| compound | case | theory | remark | result |
|---|---|---|---|---|
| In-Ga-Zn oxide (amorphous, 1:3:6 metal atomic ratio) | Zn atom (neighbours O at 1.92, 1.95, 2.15 and 2.37 Å; nearest metal In at 2.81 Å; 1.94 Å from the defect) at an O vacancy with one H 2.8 Å away (charge 0; as H on metal; the missing O was bonded to 2 In, 1 Ga and 1 Zn; the metals nearest to the vacant site are In at 1.2 Å, Zn at 1.9 Å, Ga at 2.5 Å, In at 3.2 Å and Zn at 3.4 Å) | LAK on r2SCAN geometries | not checked against measurements; a learned potential made the glass; it may ionize in a larger cell; the isotropic part lacks core polarization; this form is never the stable one in HSE06 | ⁶⁷Zn isotropic hf coupling 125 MHz; smallest-magnitude principal component of the zinc-67 hyperfine interaction 117 MHz; ⁶⁷Zn hyperfine principal value (intermediate in magnitude) 121 MHz; principal value of A(⁶⁷Zn) with the largest magnitude 137 MHz |
| amorphous InGaZnO4 (cooled at 270 K/ps) | Zn atom (neighbours O at 1.86, 1.95 and 2.10 Å; H at 1.69 Å; nearest metal Zn at 2.70 Å; 1.69 Å from the defect) at an O vacancy holding one H (charge 0; as H on metal; the missing O was bonded to 1 In and 3 Zn; nearest metals Zn at 1.9 Å, Zn at 2.1 Å, Zn at 2.3 Å, In at 2.5 Å and Ga at 3.7 Å) | LAK on r2SCAN geometries | not checked against measurements; a learned potential made the glass; the structure isn't a minimum in HSE06; the isotropic part lacks core polarization; this form is never the stable one in HSE06 | ⁶⁷Zn isotropic hf coupling 15.9 MHz; smallest-magnitude principal component of the zinc-67 hyperfine interaction 14.6 MHz; ⁶⁷Zn hyperfine principal value (intermediate in magnitude) 14.9 MHz; principal value of A(⁶⁷Zn) with the largest magnitude 18.2 MHz |
| In-Ga-Zn oxide (amorphous, 1:1:4 metal atomic ratio) | metal with the most spin at an O vacancy (charge +1) | DFT (r2SCAN) | not checked against measurements; a learned potential made the glass; the isotropic part lacks core polarization; such forms are almost never the stable ones; most sites may ionize in a larger cell | average Fermi contact coupling A<sub>iso</sub> of ⁶⁷Zn over the 10 sites where that is Zn 288 MHz; lowest isotropic hyperfine coupling of zinc-67 over 10 sites where that is Zn 220 MHz; isotropic part of the ⁶⁷Zn hyperfine tensor, highest of 10 sites where that is Zn 396 MHz; 1σ dispersion of A<sub>iso</sub>(⁶⁷Zn) among 10 sites where that is Zn 65 MHz |
| amorphous In-Ga-Zn oxide (In:Ga:Zn = 2:1:3) | Zn atom (neighbours O at 1.85, 1.87 and 2.10 Å; nearest metal Zn at 2.64 Å; 2.03 Å from the defect) at an O vacancy with one H 3.5 Å away (charge 0; as H on metal; the missing O was bonded to 1 Ga and 3 Zn; the metals nearest to the vacant site are Zn at 1.6 Å, Zn at 2.0 Å, Zn at 2.0 Å, Zn at 2.2 Å and Zn at 3.2 Å) | LAK on r2SCAN geometries | not checked against measurements; a learned potential made the glass; the isotropic part lacks core polarization; this form is never the stable one in HSE06 | ⁶⁷Zn isotropic hf coupling 31.7 MHz; smallest-magnitude principal component of the zinc-67 hyperfine interaction 22.7 MHz; ⁶⁷Zn hyperfine principal value (intermediate in magnitude) 28.1 MHz; principal value of A(⁶⁷Zn) with the largest magnitude 44.2 MHz |
| amorphous In-Ga-Zn oxide (In:Ga:Zn = 4:1:1) | Zn atom (neighbours O at 1.83, 1.96 and 2.04 Å; nearest metal Ga at 2.67 Å; 1.85 Å from the defect) at an O vacancy (charge +1; the missing O was bonded to 2 In, 1 Ga and 1 Zn; nearest metals Zn at 1.9 Å, Ga at 2.0 Å, In at 2.5 Å, In at 2.7 Å and Ga at 3.2 Å) | HSE06 on r2SCAN geometries | not checked against measurements; a learned potential made the glass; the structure isn't a minimum in HSE06; the isotropic part lacks core polarization; this form is never the stable one in HSE06 | ⁶⁷Zn isotropic hf coupling 111 MHz; smallest-magnitude principal component of the zinc-67 hyperfine interaction 97.0 MHz; ⁶⁷Zn hyperfine principal value (intermediate in magnitude) 104 MHz; principal value of A(⁶⁷Zn) with the largest magnitude 131 MHz |